r2SCAN with HSE06's shift gives a-Ta0.36Hf0.22Zr0.22Ti0.2Ox (remark: a learned potential made the glass) a theoretical Tauc optical gap of 4.48 eV and a refractive index at a wavelength of 633 nm of 2.165.
r2SCAN with HSE06's shift gives a-La0.53Ta0.27Al0.15Hf0.05Ox (remark: a learned potential made the glass) a theoretical Tauc optical gap of 5.23 eV and a refractive index at a wavelength of 633 nm of 1.993.
r2SCAN with HSE06's shift gives a-Si0.59Al0.31Ca0.1Ox (remark: a learned potential made the glass) a theoretical Tauc optical gap of 6.75 eV and a refractive index at a wavelength of 633 nm of 1.515.
r2SCAN with HSE06's shift predicts that amorphous Hf50Al39Si11 oxide (remark: a learned potential made the glass) has a theoretical Tauc optical gap of 5.77 eV and a refractive index at a wavelength of 633 nm of 1.879.